HSE06-D3(BJ)//r2SCAN+rVV10 predicts that the reaction O-H* + SiH(NMe2)3 → O-Si(NMe2)3* + H2 (first ligand exchange) on amorphous SiO₂ with 4.1 × 10¹⁴ OH groups/cm² (periodic cell with a 1.45 nm² cross section) (remark: one patch of a glass that a learned potential made) has a calculated E_gap (thin slab, incl. surface states, before reaction) of 7.32 eV, a highest occupied level of the slab relative to the vacuum level before the reaction of -9.09 eV, a lowest unoccupied eigenvalue of the slab prior to the step (E_vac = 0) of -1.78 eV, a calculated band gap of the thin slab at the transition state (surface states included) of 5.21 eV, a calculated thin-slab Eg including surface states after reaction and desorption of any gaseous byproduct of 4.80 eV and an ε_HOMO of the product slab relative to the vacuum level after removal of any volatile product of -5.96 eV. HSE06-D3(BJ)//r2SCAN+rVV10 gives the reaction N-H* + BCl3 → N-BCl2* + HCl (first ligand exchange) on NH₂- and H-passivated Si(100)-2×1 with one of each per dimer, lined up on opposite sides of the dimer row (periodic cell with a 1.18 nm² cross section) (remark: its k-points omit Γ, so the gap may be too wide) a calculated E_gap (thin slab, incl. surface states, before reaction) of 1.96 eV, a highest occupied level of the slab relative to the vacuum level before the reaction of -4.82 eV, a lowest unoccupied eigenvalue of the slab prior to the step (E_vac = 0) of -2.86 eV, a calculated thin-slab Eg including surface states after reaction and desorption of any gaseous byproduct of 2.00 eV, an ε_HOMO of the product slab relative to the vacuum level after removal of any volatile product of -5.13 eV and a position of the reacted slab's lowest empty electronic state relative to E_vac after release of any product gas of -3.13 eV.